{"compound": "wurtzite AlN", "system": "native N interstitial complexed with substitutional Sc on the Al site, charge +2, spin 1/2, about Cs symmetry, nucleus: N with 3 Al at 1.86 to 1.91 Å and 1 Sc at 2.02 Å, 2.8 Å from the atom with the most spin, mean of 2 alike", "method": "HSE", "smallest-magnitude principal value of the ¹⁴N hyperfine tensor [MHz]": 0.50, "intermediate-magnitude principal value of the ¹⁴N hyperfine tensor [MHz]": 0.53, "A(¹⁴N) principal value (largest in magnitude) [MHz]": 3.80, "core-polarization correction to the ¹⁴N Fermi-contact hyperfine coupling [MHz]": -0.90}
{"compound": "α-quartz GeO₂", "system": "substitutional N on the O site complexed with substitutional N on the O site, charge +1, spin 1/2, about C1 symmetry, nucleus: N with 1 N at 1.35 Å and 2 Ge at 1.92 to 1.96 Å, part of the defect, 1.35 Å from the atom with the most spin", "method": "HSE", "smallest-magnitude principal value of the ¹⁴N hyperfine tensor [MHz]": 1.48, "intermediate-magnitude principal value of the ¹⁴N hyperfine tensor [MHz]": 2.21, "A(¹⁴N) principal value (largest in magnitude) [MHz]": 73.8, "core-polarization correction to the ¹⁴N Fermi-contact hyperfine coupling [MHz]": -24.0}
{"compound": "wurtzite GaN", "system": "interstitial F atom complexed with substitutional Be on the Ga site, charge -1, spin 1/2, about Cs symmetry, nucleus: N with 4 Ga at 1.92 to 1.97 Å, 2.75 Å from the atom with the most spin, mean of 2 alike", "method": "HSE", "smallest-magnitude principal value of the ¹⁴N hyperfine tensor [MHz]": 1.56, "intermediate-magnitude principal value of the ¹⁴N hyperfine tensor [MHz]": 1.69, "A(¹⁴N) principal value (largest in magnitude) [MHz]": 5.22, "core-polarization correction to the ¹⁴N Fermi-contact hyperfine coupling [MHz]": -0.89}
{"compound": "HfZrO4", "space_group": "Pc", "system": "N on O's site next to Y on Zr's site, polar orthorhombic phase, Hf and Zr in alternate (001) planes, charge +1, spin 1/2, on the O site with 2 Hf and 1 Zr at a mean 2.11 Å, about C1 symmetry, nucleus: N with 1 O at 1.36 Å, 2 Hf at 2.16 to 2.23 Å and 1 Y at 2.62 Å, part of the defect and with the most spin", "method": "HSE", "smallest-magnitude principal value of the ¹⁴N hyperfine tensor [MHz]": -12.3, "intermediate-magnitude principal value of the ¹⁴N hyperfine tensor [MHz]": -14.6, "A(¹⁴N) principal value (largest in magnitude) [MHz]": 91.1, "core-polarization correction to the ¹⁴N Fermi-contact hyperfine coupling [MHz]": -34.4}